Simulation summary

formula; symmetry; theory; result; experimental value
GdYP₂O₈; I4̄m2, tetragonal; r²SCAN; volume 12.2 Å^3/atom; -
zinc-blende CuBr; -; r²SCAN; "density ρ 5.27 g/cc; ΔE vs. competing phases 48 meV/atom; cohesion energy 2.94 eV per atom"; density 5.1 g/cm³, cohesive energy 133 kcal/mol
RhTeCl; C2/m, monoclinic; r2SCAN+rVV10; "highest hole effective mass in any crystal direction 3.98 m₀; vertical energy spacing from the valence band edge to the next band below 0.63 eV; minimum interband spacing to the next-higher band over near-edge electron states 0.36 eV; minimum splitting between the top two valence bands near the VBM 0.47 eV; minimum in-plane me* 0.45 m₀; in-plane electron mass anisotropy m*_max/m*_min 1.1"; -
SmBi(PO4)2; P21; r2SCAN, of the electrons alone, at long wavelengths; "index of refraction 1.933; optical birefringence 0.069"; -